Relaxed structures from a DFT study of O on C's site at the C core of the basal 90° Shockley partial in SiC (P63mc)

They can include metastable forms and reference structures, such as a clean host or a free molecule. Learned potentials proposed many of the starting structures, and made any amorphous part.

The defect in the dipole's cell (C447OSi448, charge +2), relaxed in r2SCAN:
896
Lattice="19.5304 -20.1947 -1.4829 17.7455 20.1947 1.5496 0 0 12.3107" pbc="T T T"
C 7.001 -2.973 -0.083
Si 5.31 -2.278 -0.108
C 19.097 -17.971 -0.039
Si 20.886 -17.345 -0.039
C 20.979 -15.453 -0.014
C 15.687 -15.424 -0.017
Si 17.458 -14.8 -0.012
Si 22.763 -14.824 -0.006
C 17.498 -12.907 0.011
C 22.812 -12.924 0.021
Si 15.734 -12.275 0.013
Si 21.035 -12.285 0.019
Si 26.387 -12.314 0.045
C 10.429 -10.411 0.024
C 15.735 -10.395 0.033
C 21.052 -10.392 0.039
Si 13.962 -9.777 0.033
Si 19.27 -9.759 0.04
Si 24.617 -9.749 0.049
C 8.647 -7.946 0.005
Si 10.42 -7.354 0.038
C 31.811 -5.318 0.026
Si 6.93 -4.858 -0.032
Si 28.178 -4.576 0.036
C 33.733 -2.812 -0.011
C 28.168 -2.604 0
Si 31.963 -2.15 -0.025
C 26.399 -10.404 0.052
C 13.941 -7.897 0.052
C 19.25 -7.864 0.061
C 24.616 -7.835 0.065
C 29.972 -7.828 0.052
Si 15.697 -7.259 0.061
Si 21.022 -7.231 0.067
Si 26.398 -7.178 0.067
C 10.41 -5.498 0.063
C 15.645 -5.373 0.087
C 20.968 -5.34 0.089
C 26.383 -5.26 0.081
Si 12.14 -4.819 0.086
Si 17.395 -4.728 0.093
Si 22.738 -4.694 0.096
C 12.083 -2.928 0.136
C 17.279 -2.835 0.118
C 22.621 -2.801 0.127
Si 15.488 -2.222 0.128
Si 20.796 -2.188 0.121
Si 26.225 -2.076 0.133
C 20.578 -0.304 0.141
Si 18.776 0.322 0.132
Si 10.323 -2.406 0.158
C 15.262 -0.333 0.156
Si 13.447 0.274 0.202
Si 24.049 0.369 0.197
C 25.842 -0.221 0.302
C 9.9 -0.556 0.454
C 8.311 -0.508 1.07
C 29.619 -0.196 1.301
C 4.428 -2.877 1.446
Si 7.881 -2.386 1.438
Si 2.7 -2.221 1.447
C 2.921 -0.321 1.404
Si 4.733 0.278 1.366
Si 31.407 0.386 1.422
C 4.92 2.176 1.417
Si 18.237 -17.332 1.503
C 23.654 -15.475 1.525
C 18.326 -15.441 1.524
Si 14.83 -14.775 1.526
Si 20.103 -14.81 1.529
C 14.856 -12.892 1.548
Si 13.09 -12.27 1.55
Si 7.766 -7.35 1.537
C 7.778 -5.488 1.52
C 30.997 -2.76 1.527
Si 34.663 -2.186 1.522
Si 29.206 -2.051 1.499
C 34.875 -0.292 1.485
Si 36.674 0.332 1.496
C 31.584 2.275 1.495
Si 6.694 2.783 1.483
Si 33.355 2.883 1.508
Si 28.166 3.022 1.524
C 6.825 4.652 1.472
C 28.179 4.87 1.54
Si 29.947 5.453 1.537
Si 10.431 10.44 1.545
C 15.799 12.31 1.53
C 21.099 12.285 1.533
Si 17.583 12.931 1.526
Si 22.87 12.885 1.534
Si 12.241 12.976 1.528
C 17.641 14.824 1.503
C 22.905 14.766 1.509
Si 19.429 15.448 1.498
Si 14.096 15.485 1.501
C 19.548 17.348 1.465
Si 17.801 17.993 1.466
C 25.489 -12.955 1.573
C 20.15 -12.914 1.553
Si 18.379 -12.281 1.554
Si 23.707 -12.295 1.565
C 13.087 -10.402 1.567
C 18.388 -10.394 1.575
C 23.726 -10.394 1.583
Si 11.313 -9.804 1.565
Si 16.612 -9.764 1.576
Si 21.94 -9.755 1.583
Si 27.291 -9.747 1.595
C 11.301 -7.939 1.577
C 16.588 -7.874 1.597
C 21.928 -7.853 1.602
C 27.295 -7.823 1.602
Si 13.054 -7.297 1.593
Si 18.352 -7.243 1.603
Si 23.706 -7.21 1.608
Si 29.078 -7.171 1.59
C 13.019 -5.42 1.621
C 18.295 -5.355 1.627
C 23.665 -5.313 1.628
C 29.091 -5.239 1.576
Si 9.539 -4.911 1.602
Si 14.755 -4.754 1.631
Si 20.055 -4.715 1.633
Si 30.922 -4.66 1.562
Si 25.445 -4.647 1.632
C 21.252 2.229 1.648
C 26.431 2.39 1.639
Si 17.716 2.839 1.644
Si 22.991 2.877 1.647
C 12.26 4.679 1.613
C 17.622 4.728 1.614
C 22.924 4.762 1.611
Si 8.631 5.291 1.583
Si 14.05 5.345 1.611
Si 19.389 5.367 1.609
Si 24.666 5.432 1.596
C 8.636 7.208 1.557
C 13.999 7.245 1.581
C 19.343 7.259 1.584
C 24.645 7.304 1.577
C 29.954 7.323 1.558
Si 12.216 7.875 1.578
Si 17.566 7.883 1.58
Si 22.872 7.895 1.579
Si 28.18 7.923 1.562
C 12.209 9.779 1.552
C 17.552 9.773 1.558
C 22.857 9.769 1.562
Si 15.78 10.41 1.552
Si 21.09 10.397 1.556
Si 26.398 10.382 1.565
C 9.548 -3.069 1.666
C 14.655 -2.858 1.664
C 19.936 -2.821 1.658
C 25.351 -2.748 1.669
Si 12.876 -2.266 1.685
Si 18.13 -2.203 1.658
Si 23.488 -2.157 1.67
C 17.924 -0.316 1.673
C 23.22 -0.28 1.722
Si 16.118 0.308 1.687
Si 21.422 0.338 1.684
C 10.567 2.091 1.684
C 15.949 2.203 1.656
Si 12.388 2.786 1.673
C 12.588 -0.376 1.768
Si 10.737 0.167 1.898
Si 26.623 0.545 1.884
Si 7.479 0.198 2.738
Si 28.831 0.549 2.804
C 5.614 -0.36 2.865
C 7.692 2.1 2.913
C 19.099 -17.97 3.038
Si 20.89 -17.345 3.039
Si 6.931 -4.853 3.043
C 7.007 -2.97 2.989
Si 5.323 -2.26 2.972
C 32.234 -0.263 2.974
Si 2.06 0.317 2.955
Si 34.03 0.349 3.018
C 2.234 2.21 2.975
C 34.202 2.239 3.045
C 29.008 2.395 3.041
Si 4.032 2.828 2.982
Si 30.765 2.945 3.042
Si 5.919 5.332 3.039
C 14.973 14.841 3.043
C 20.285 14.807 3.042
Si 22.063 15.416 3.04
Si 16.774 15.464 3.038
C 16.891 17.363 3.011
C 20.982 -15.452 3.063
C 15.687 -15.424 3.06
Si 17.458 -14.8 3.066
Si 22.768 -14.824 3.072
C 17.498 -12.907 3.089
C 22.814 -12.924 3.098
Si 15.734 -12.274 3.09
Si 21.037 -12.285 3.097
Si 26.389 -12.314 3.124
C 10.429 -10.411 3.101
C 15.735 -10.395 3.11
C 21.052 -10.392 3.117
C 26.399 -10.402 3.129
Si 13.962 -9.777 3.111
Si 19.27 -9.759 3.118
Si 24.617 -9.748 3.127
C 8.648 -7.946 3.082
C 13.941 -7.897 3.13
C 19.25 -7.864 3.139
C 24.615 -7.834 3.143
C 29.972 -7.828 3.129
Si 10.419 -7.353 3.114
Si 15.697 -7.259 3.139
Si 21.022 -7.231 3.145
Si 26.398 -7.178 3.144
C 10.41 -5.498 3.138
C 31.811 -5.318 3.104
Si 28.178 -4.576 3.114
C 33.733 -2.812 3.067
C 28.168 -2.604 3.078
Si 31.963 -2.15 3.052
C 9.535 4.625 3.123
C 25.547 4.834 3.136
C 30.811 4.818 3.07
Si 11.335 5.307 3.143
Si 16.724 5.358 3.149
Si 22.036 5.383 3.146
Si 27.301 5.468 3.09
C 11.314 7.221 3.113
C 16.676 7.254 3.123
C 21.999 7.269 3.122
C 27.296 7.33 3.099
Si 9.535 7.869 3.099
Si 14.894 7.879 3.119
Si 20.224 7.885 3.12
Si 25.521 7.914 3.112
C 9.537 9.784 3.083
C 14.884 9.774 3.095
C 20.209 9.769 3.098
C 25.512 9.777 3.105
Si 13.109 10.42 3.089
Si 18.44 10.405 3.093
Si 23.739 10.387 3.098
C 13.126 12.328 3.07
C 18.457 12.3 3.069
C 23.739 12.263 3.078
Si 14.92 12.946 3.065
Si 20.232 12.916 3.067
C 15.645 -5.373 3.165
C 20.968 -5.34 3.167
C 26.383 -5.259 3.159
Si 12.14 -4.819 3.163
Si 17.394 -4.728 3.17
Si 22.738 -4.694 3.174
C 12.083 -2.929 3.211
C 17.279 -2.835 3.196
C 22.621 -2.801 3.205
Si 10.322 -2.406 3.236
Si 15.488 -2.221 3.206
Si 20.796 -2.188 3.199
Si 26.225 -2.076 3.211
C 15.26 -0.333 3.234
C 20.578 -0.304 3.219
Si 18.776 0.322 3.211
C 13.268 2.17 3.218
C 18.611 2.215 3.188
C 23.868 2.26 3.192
Si 9.556 2.707 3.154
Si 15.047 2.823 3.194
Si 20.364 2.852 3.183
Si 25.571 2.971 3.176
C 14.947 4.712 3.155
C 20.28 4.738 3.153
Si 13.443 0.274 3.285
Si 24.049 0.369 3.275
C 25.842 -0.221 3.38
C 9.898 -0.561 3.527
C 8.309 -0.55 4.166
C 29.618 -0.196 4.378
Si 4.748 0.288 4.438
C 4.432 -2.875 4.521
Si 7.887 -2.391 4.516
Si 2.705 -2.217 4.524
C 2.927 -0.319 4.482
Si 31.407 0.386 4.5
C 4.936 2.181 4.497
Si 6.765 2.774 4.512
C 19.549 17.349 4.543
Si 17.803 17.993 4.544
C 18.001 19.891 4.516
Si 18.237 -17.332 4.579
C 23.656 -15.474 4.605
C 18.326 -15.441 4.601
Si 14.83 -14.775 4.603
Si 20.104 -14.81 4.606
C 14.856 -12.892 4.626
C 20.15 -12.914 4.631
Si 13.09 -12.27 4.628
Si 18.379 -12.281 4.632
Si 23.709 -12.293 4.644
C 13.087 -10.402 4.645
Si 11.313 -9.804 4.643
Si 7.766 -7.349 4.614
C 7.778 -5.488 4.596
Si 30.922 -4.66 4.64
C 30.997 -2.76 4.605
Si 34.664 -2.186 4.599
Si 29.206 -2.051 4.576
C 34.876 -0.292 4.562
Si 36.675 0.332 4.573
C 31.584 2.275 4.573
Si 33.355 2.883 4.586
Si 28.166 3.022 4.602
C 6.822 4.673 4.566
C 28.179 4.87 4.618
Si 8.629 5.293 4.646
Si 29.947 5.453 4.615
C 8.638 7.216 4.634
C 29.954 7.323 4.636
Si 28.18 7.924 4.64
C 12.208 9.778 4.629
C 17.552 9.772 4.635
C 22.858 9.769 4.64
Si 10.431 10.44 4.623
Si 15.78 10.41 4.63
Si 21.09 10.397 4.634
Si 26.398 10.382 4.643
C 15.799 12.31 4.607
C 21.099 12.285 4.61
Si 17.584 12.932 4.604
Si 22.871 12.886 4.612
Si 12.241 12.976 4.606
C 17.641 14.825 4.581
C 22.907 14.767 4.586
Si 19.429 15.449 4.576
Si 14.096 15.485 4.579
C 25.489 -12.95 4.655
C 18.388 -10.394 4.652
C 23.725 -10.393 4.661
Si 16.612 -9.764 4.654
Si 21.94 -9.754 4.661
Si 27.29 -9.748 4.673
C 11.301 -7.939 4.654
C 16.588 -7.874 4.675
C 21.928 -7.853 4.68
C 27.295 -7.824 4.68
Si 13.054 -7.297 4.671
Si 18.352 -7.243 4.681
Si 23.706 -7.21 4.685
Si 29.078 -7.171 4.668
C 13.018 -5.42 4.698
C 18.295 -5.355 4.705
C 23.665 -5.313 4.706
C 29.091 -5.239 4.654
Si 9.541 -4.914 4.68
Si 14.754 -4.753 4.708
Si 20.055 -4.715 4.711
Si 25.445 -4.647 4.709
C 9.555 -3.077 4.744
C 14.651 -2.857 4.742
C 19.935 -2.821 4.735
C 25.351 -2.748 4.747
Si 18.129 -2.203 4.736
Si 23.488 -2.158 4.748
C 10.511 2.089 4.729
C 15.947 2.202 4.736
C 21.252 2.229 4.726
C 26.431 2.39 4.716
Si 12.314 2.775 4.735
Si 17.713 2.839 4.723
Si 22.991 2.877 4.725
C 12.243 4.674 4.686
C 17.621 4.727 4.693
C 22.924 4.762 4.689
Si 14.033 5.337 4.686
Si 19.388 5.367 4.687
Si 24.667 5.433 4.674
C 13.996 7.241 4.658
C 19.343 7.259 4.662
C 24.645 7.304 4.655
Si 12.211 7.87 4.652
Si 17.565 7.882 4.658
Si 22.872 7.896 4.657
Si 12.871 -2.262 4.762
C 12.577 -0.374 4.845
C 17.923 -0.316 4.751
C 23.22 -0.28 4.8
Si 16.115 0.308 4.766
Si 21.422 0.338 4.762
Si 10.711 0.187 4.973
Si 26.623 0.545 4.961
Si 7.484 0.203 5.819
C 5.616 -0.36 5.945
Si 28.831 0.549 5.882
Si 5.326 -2.258 6.047
Si 2.063 0.319 6.03
C 7.685 2.103 6.039
Si 4.045 2.827 6.048
C 19.097 -17.971 6.114
Si 20.887 -17.345 6.111
C 20.981 -15.452 6.14
C 15.687 -15.424 6.138
Si 17.458 -14.8 6.143
Si 22.768 -14.825 6.146
Si 6.932 -4.853 6.12
C 7.008 -2.975 6.067
C 33.733 -2.812 6.144
Si 31.963 -2.15 6.13
C 32.234 -0.263 6.052
Si 34.03 0.349 6.095
C 2.238 2.211 6.053
C 34.202 2.239 6.122
C 29.008 2.395 6.119
Si 30.765 2.945 6.12
C 30.811 4.818 6.148
Si 5.924 5.335 6.111
C 13.126 12.328 6.147
C 18.457 12.3 6.147
Si 14.919 12.946 6.143
Si 20.233 12.917 6.145
C 14.973 14.841 6.121
C 20.287 14.808 6.12
Si 22.065 15.419 6.116
Si 16.774 15.465 6.116
C 16.891 17.363 6.088
C 17.498 -12.907 6.166
C 22.815 -12.924 6.177
Si 15.734 -12.275 6.168
Si 21.037 -12.285 6.174
Si 26.389 -12.316 6.202
C 10.429 -10.411 6.179
C 15.735 -10.395 6.188
C 21.052 -10.393 6.195
C 26.398 -10.404 6.209
Si 13.962 -9.777 6.188
Si 19.27 -9.759 6.196
Si 24.618 -9.749 6.205
C 8.647 -7.946 6.16
C 13.94 -7.897 6.207
C 19.25 -7.864 6.217
C 24.615 -7.835 6.221
C 29.972 -7.829 6.208
Si 10.42 -7.354 6.193
Si 15.696 -7.258 6.217
Si 21.022 -7.231 6.222
Si 26.398 -7.179 6.222
C 10.41 -5.5 6.217
C 15.644 -5.373 6.243
C 20.968 -5.34 6.245
C 26.383 -5.26 6.237
C 31.811 -5.318 6.181
Si 12.139 -4.818 6.241
Si 17.393 -4.728 6.248
Si 28.178 -4.576 6.191
C 28.168 -2.604 6.156
Si 9.546 2.697 6.221
C 9.53 4.626 6.199
C 14.94 4.711 6.23
C 20.28 4.738 6.23
C 25.547 4.833 6.214
Si 11.327 5.303 6.215
Si 16.719 5.356 6.225
Si 22.036 5.383 6.224
Si 27.302 5.468 6.168
C 11.313 7.22 6.191
C 16.675 7.253 6.2
C 21.998 7.269 6.2
C 27.296 7.33 6.177
Si 9.535 7.869 6.175
Si 14.892 7.877 6.194
Si 20.224 7.885 6.197
Si 25.521 7.914 6.19
C 9.537 9.785 6.162
C 14.884 9.773 6.172
C 20.209 9.769 6.176
C 25.512 9.777 6.183
Si 13.108 10.419 6.166
Si 18.441 10.405 6.17
Si 23.739 10.387 6.176
C 23.739 12.263 6.155
Si 22.738 -4.694 6.252
C 12.082 -2.929 6.291
C 17.277 -2.834 6.273
C 22.621 -2.801 6.282
Si 10.321 -2.406 6.314
Si 15.484 -2.22 6.283
Si 20.795 -2.188 6.277
Si 26.225 -2.076 6.288
C 15.255 -0.332 6.312
C 20.578 -0.304 6.297
Si 18.776 0.322 6.288
C 13.246 2.172 6.284
C 18.611 2.215 6.265
C 23.869 2.26 6.27
Si 15.029 2.82 6.266
Si 20.364 2.852 6.26
Si 25.571 2.971 6.253
Si 13.433 0.279 6.358
Si 24.049 0.369 6.353
C 25.842 -0.221 6.458
C 9.892 -0.567 6.612
C 8.304 -0.554 7.253
C 29.619 -0.196 7.456
Si 4.745 0.287 7.509
C 4.432 -2.876 7.597
Si 7.886 -2.395 7.592
Si 2.705 -2.218 7.6
C 2.925 -0.32 7.56
C 34.875 -0.292 7.639
Si 36.674 0.332 7.649
Si 31.407 0.386 7.577
C 4.932 2.18 7.579
Si 6.762 2.77 7.588
C 19.55 17.349 7.62
Si 17.804 17.994 7.621
C 18.002 19.891 7.593
Si 18.237 -17.332 7.656
C 23.653 -15.477 7.684
C 18.325 -15.442 7.678
Si 14.83 -14.775 7.681
Si 20.103 -14.811 7.682
C 25.491 -12.961 7.738
C 14.856 -12.892 7.703
C 20.15 -12.914 7.708
Si 13.09 -12.27 7.705
Si 18.379 -12.281 7.709
Si 23.708 -12.297 7.723
C 13.087 -10.402 7.723
C 18.388 -10.394 7.73
C 23.727 -10.396 7.739
Si 11.313 -9.804 7.721
Si 16.612 -9.764 7.731
Si 21.94 -9.755 7.738
C 11.301 -7.939 7.732
Si 7.766 -7.35 7.692
Si 13.054 -7.297 7.748
Si 29.078 -7.171 7.745
C 7.778 -5.489 7.675
C 29.091 -5.239 7.732
Si 30.922 -4.66 7.717
C 30.997 -2.76 7.683
Si 34.664 -2.186 7.676
Si 29.206 -2.051 7.654
C 31.584 2.275 7.651
Si 33.356 2.883 7.663
Si 28.166 3.022 7.679
C 6.821 4.67 7.65
C 28.179 4.87 7.695
Si 8.627 5.292 7.714
Si 29.947 5.453 7.692
C 8.638 7.215 7.713
C 13.995 7.24 7.736
C 19.343 7.259 7.739
C 24.645 7.304 7.733
C 29.954 7.323 7.713
Si 12.211 7.869 7.726
Si 17.565 7.882 7.735
Si 22.872 7.895 7.735
Si 28.18 7.924 7.717
C 12.207 9.777 7.707
C 17.552 9.772 7.713
C 22.858 9.769 7.717
Si 10.431 10.439 7.7
Si 15.78 10.41 7.706
Si 21.091 10.397 7.711
Si 26.398 10.382 7.72
C 15.799 12.31 7.685
C 21.099 12.285 7.688
Si 17.584 12.932 7.681
Si 22.871 12.886 7.689
Si 12.241 12.975 7.683
C 17.642 14.825 7.658
C 22.907 14.766 7.664
Si 19.43 15.45 7.653
Si 14.096 15.485 7.656
Si 27.291 -9.749 7.75
C 16.588 -7.874 7.752
C 21.928 -7.854 7.758
C 27.295 -7.824 7.757
Si 18.352 -7.243 7.759
Si 23.706 -7.211 7.763
C 13.018 -5.419 7.777
C 18.295 -5.355 7.782
C 23.665 -5.313 7.784
Si 9.541 -4.915 7.758
Si 14.753 -4.752 7.786
Si 20.055 -4.714 7.788
Si 25.445 -4.647 7.787
C 9.554 -3.079 7.824
C 14.65 -2.856 7.82
C 19.935 -2.821 7.813
C 25.351 -2.748 7.825
Si 12.87 -2.261 7.839
Si 18.129 -2.202 7.813
Si 23.488 -2.158 7.826
C 17.922 -0.316 7.828
Si 16.113 0.308 7.84
Si 21.422 0.338 7.84
C 10.505 2.089 7.818
C 15.943 2.202 7.808
C 21.253 2.229 7.804
C 26.431 2.39 7.794
Si 12.309 2.775 7.806
Si 17.711 2.838 7.798
Si 22.991 2.877 7.802
C 12.241 4.673 7.764
C 17.62 4.727 7.768
C 22.924 4.762 7.767
Si 14.031 5.336 7.761
Si 19.387 5.367 7.764
Si 24.667 5.433 7.752
C 12.574 -0.373 7.925
C 23.22 -0.28 7.878
Si 10.707 0.189 8.049
Si 26.623 0.545 8.039
Si 7.472 0.195 8.886
C 5.609 -0.362 9.022
Si 28.831 0.549 8.96
C 7.007 -2.973 9.146
Si 5.322 -2.262 9.123
C 32.234 -0.263 9.13
Si 2.056 0.317 9.103
C 2.226 2.209 9.129
Si 4.023 2.826 9.111
C 19.096 -17.971 9.193
Si 20.885 -17.345 9.19
C 20.979 -15.453 9.218
C 15.687 -15.424 9.216
Si 17.458 -14.8 9.221
Si 22.763 -14.824 9.224
C 17.498 -12.907 9.244
Si 15.734 -12.275 9.246
C 8.647 -7.946 9.238
Si 6.931 -4.855 9.198
C 33.733 -2.812 9.222
C 28.168 -2.604 9.234
Si 31.963 -2.15 9.208
Si 34.03 0.349 9.173
C 7.674 2.096 9.157
C 34.202 2.239 9.199
C 29.008 2.395 9.196
Si 30.765 2.944 9.197
C 30.811 4.818 9.226
Si 5.921 5.323 9.185
Si 27.302 5.468 9.245
C 9.537 9.782 9.241
C 14.884 9.774 9.249
Si 13.108 10.42 9.242
Si 18.441 10.405 9.247
C 13.126 12.328 9.225
C 18.457 12.3 9.224
C 23.739 12.262 9.233
Si 14.92 12.946 9.22
Si 20.233 12.917 9.222
C 14.973 14.841 9.199
C 20.286 14.808 9.197
Si 22.065 15.418 9.192
Si 16.774 15.464 9.193
C 16.891 17.362 9.165
C 22.812 -12.925 9.254
Si 21.035 -12.285 9.252
Si 26.387 -12.316 9.281
C 10.429 -10.411 9.257
C 15.735 -10.395 9.266
C 21.052 -10.393 9.272
C 26.4 -10.405 9.286
Si 13.962 -9.777 9.266
Si 19.27 -9.759 9.273
Si 24.618 -9.749 9.282
C 13.94 -7.897 9.285
C 19.25 -7.864 9.294
C 24.616 -7.835 9.298
C 29.972 -7.829 9.285
Si 10.42 -7.355 9.271
Si 15.697 -7.258 9.294
Si 21.022 -7.231 9.3
Si 26.398 -7.179 9.3
C 10.41 -5.501 9.296
C 15.644 -5.373 9.32
C 20.968 -5.34 9.322
C 26.383 -5.26 9.314
C 31.811 -5.318 9.259
Si 12.139 -4.818 9.319
Si 17.394 -4.728 9.325
Si 22.738 -4.694 9.329
Si 28.178 -4.576 9.269
C 18.61 2.215 9.34
C 23.869 2.26 9.347
Si 9.54 2.708 9.298
Si 15.039 2.822 9.34
Si 20.364 2.852 9.337
Si 25.571 2.971 9.331
C 9.532 4.625 9.278
C 14.944 4.711 9.305
C 20.28 4.738 9.308
C 25.547 4.833 9.291
Si 11.332 5.305 9.287
Si 16.722 5.357 9.301
Si 22.036 5.383 9.301
C 11.314 7.219 9.27
C 16.675 7.253 9.277
C 21.998 7.269 9.277
C 27.296 7.33 9.255
Si 9.534 7.865 9.251
Si 14.893 7.878 9.27
Si 20.224 7.885 9.274
Si 25.521 7.914 9.268
C 20.209 9.769 9.253
C 25.512 9.777 9.261
Si 23.739 10.387 9.253
C 12.079 -2.926 9.37
C 17.278 -2.834 9.351
C 22.621 -2.801 9.36
Si 10.318 -2.404 9.392
Si 15.486 -2.221 9.36
Si 20.795 -2.188 9.354
Si 26.225 -2.076 9.366
C 15.257 -0.332 9.389
C 20.578 -0.304 9.374
Si 13.438 0.274 9.432
Si 18.776 0.322 9.365
Si 24.049 0.369 9.43
C 13.255 2.17 9.353
C 25.842 -0.221 9.535
C 9.884 -0.554 9.703
C 8.295 -0.538 10.334
C 29.619 -0.196 10.534
C 2.915 -0.323 10.636
Si 4.723 0.276 10.576
C 4.899 2.172 10.65
Si 6.677 2.757 10.617
Si 18.236 -17.332 10.735
C 4.427 -2.879 10.673
Si 7.881 -2.41 10.674
Si 2.699 -2.222 10.677
Si 29.206 -2.051 10.732
C 34.875 -0.292 10.717
Si 36.673 0.332 10.727
Si 31.407 0.386 10.655
C 31.584 2.275 10.728
Si 33.356 2.883 10.741
C 17.641 14.824 10.736
C 22.906 14.766 10.741
Si 19.429 15.448 10.73
Si 14.096 15.485 10.734
C 19.548 17.348 10.696
Si 17.802 17.993 10.698
C 17.999 19.89 10.67
C 23.649 -15.476 10.76
C 18.325 -15.442 10.757
Si 14.83 -14.775 10.759
Si 20.102 -14.81 10.761
C 25.487 -12.956 10.809
C 14.856 -12.892 10.781
C 20.149 -12.914 10.786
Si 13.09 -12.27 10.783
Si 18.379 -12.281 10.787
Si 23.705 -12.294 10.799
C 13.087 -10.402 10.801
C 18.388 -10.394 10.808
C 23.725 -10.394 10.816
Si 11.313 -9.804 10.799
Si 16.612 -9.764 10.809
Si 21.94 -9.755 10.816
Si 27.291 -9.748 10.828
C 11.301 -7.939 10.81
C 16.588 -7.874 10.83
C 21.928 -7.853 10.835
C 27.296 -7.824 10.835
Si 7.766 -7.35 10.77
Si 13.054 -7.297 10.826
Si 18.352 -7.243 10.836
Si 23.706 -7.211 10.84
Si 29.079 -7.171 10.823
C 7.778 -5.487 10.754
C 29.091 -5.239 10.81
Si 9.541 -4.917 10.835
Si 30.922 -4.66 10.795
C 30.997 -2.76 10.76
Si 34.663 -2.186 10.754
Si 28.166 3.022 10.757
C 6.825 4.631 10.75
C 12.253 4.676 10.84
C 17.622 4.727 10.846
C 22.924 4.762 10.844
C 28.179 4.87 10.773
Si 8.63 5.28 10.785
Si 14.046 5.342 10.837
Si 19.388 5.367 10.841
Si 24.666 5.432 10.829
Si 29.947 5.453 10.77
C 8.636 7.202 10.794
C 13.998 7.243 10.814
C 19.343 7.259 10.817
C 24.645 7.304 10.81
C 29.954 7.323 10.791
Si 12.215 7.874 10.799
Si 17.565 7.883 10.812
Si 22.872 7.895 10.812
Si 28.18 7.924 10.795
C 12.208 9.778 10.785
C 17.552 9.772 10.79
C 22.857 9.769 10.795
Si 10.431 10.439 10.777
Si 15.78 10.41 10.784
Si 21.09 10.397 10.789
Si 26.398 10.382 10.798
C 15.799 12.31 10.762
C 21.099 12.285 10.766
Si 17.583 12.931 10.759
Si 22.87 12.885 10.766
Si 12.241 12.975 10.761
C 13.018 -5.419 10.854
C 18.295 -5.355 10.86
C 23.665 -5.313 10.861
Si 14.754 -4.753 10.864
Si 20.055 -4.715 10.866
Si 25.445 -4.647 10.865
C 9.552 -3.077 10.902
C 14.653 -2.857 10.898
C 19.935 -2.821 10.89
C 25.351 -2.748 10.902
Si 12.874 -2.264 10.917
Si 18.13 -2.203 10.891
Si 23.488 -2.157 10.903
C 17.923 -0.316 10.905
Si 16.117 0.308 10.917
Si 21.422 0.338 10.917
C 10.52 2.084 10.895
C 15.948 2.203 10.885
C 21.252 2.229 10.881
C 26.431 2.39 10.872
Si 12.368 2.782 10.878
Si 17.715 2.839 10.875
Si 22.991 2.877 10.88
C 12.582 -0.373 11.002
C 23.22 -0.28 10.955
Si 10.725 0.17 11.142
Si 26.623 0.545 11.117
Si 7.416 0.1 11.943
Si 28.831 0.549 12.037
C 5.588 -0.371 12.095
O 7.372 2.024 12.145
C 32.234 -0.263 12.207
Si 2.056 0.316 12.185
C 2.228 2.21 12.209
Si 4.02 2.83 12.201
C 16.891 17.362 12.243
Si 34.03 0.349 12.251
C 34.202 2.239 12.278
C 29.008 2.395 12.274
Si 30.765 2.944 12.275
C 30.811 4.818 12.303
Si 5.911 5.334 12.264
Si 27.301 5.468 12.323
C 11.317 7.228 12.347
C 27.296 7.33 12.332
Si 9.531 7.867 12.33
Si 14.895 7.88 12.349
Si 25.521 7.914 12.345
C 9.537 9.781 12.317
C 14.885 9.775 12.327
C 20.209 9.769 12.331
C 25.512 9.777 12.339
Si 13.109 10.42 12.321
Si 18.44 10.405 12.325
Si 23.739 10.387 12.331
C 13.126 12.328 12.303
C 18.456 12.3 12.302
C 23.739 12.263 12.311
Si 14.92 12.946 12.298
Si 20.232 12.916 12.3
C 14.973 14.841 12.276
C 20.285 14.807 12.275
Si 22.063 15.414 12.27
Si 16.774 15.464 12.271
C 13.269 2.173 12.439
C 18.611 2.216 12.419
C 23.868 2.26 12.425
Si 9.94 2.833 12.432
Si 15.05 2.823 12.421
Si 20.365 2.852 12.415
Si 25.571 2.971 12.409
C 9.543 4.631 12.365
C 14.948 4.713 12.385
C 20.28 4.738 12.386
C 25.547 4.834 12.369
Si 11.381 5.332 12.373
Si 16.726 5.358 12.38
Si 22.036 5.383 12.379
C 16.677 7.254 12.355
C 21.999 7.269 12.355
Si 20.224 7.885 12.352
C 17.999 19.89 13.749
